Computed values

compound	symmetry	method	depth of the polar well [meV per atom]	barrier to reversing the polarisation [meV per atom]
Fe2BiRbO5	Cmc2_1, No. 36	r2SCAN+rVV10, an upper bound	59.5	59.5